r2SCAN molecular dynamics gives the O recoil in ZnGaInO4 (layered, Ga/Zn-ordered structure, axes b < a < c, bonded to 3 In and 1 Zn, 182-atom cell at 0 K, kicked about 3° off [010], 43° from pointing at a bonded neighbour, on a line that passes 0.2 Å from the O atom 3.3 Å ahead, one trajectory after a recoil of 14.3 eV) (remark: may be off, as a trajectory didn't conserve energy well; may depend on the k-points and the cell's size) a PE at 2.57 fs, referenced to the perfect lattice of 0.60 eV, a PE at 4.29 fs, referenced to the perfect lattice of 1.67 eV, a PE at 6.02 fs, referenced to the perfect lattice of 3.15 eV, a PE at 8.77 fs, referenced to the perfect lattice of 4.94 eV, a PE at 12.86 fs, referenced to the perfect lattice of 5.02 eV and a PE at 18.41 fs, referenced to the perfect lattice of 6.21 eV.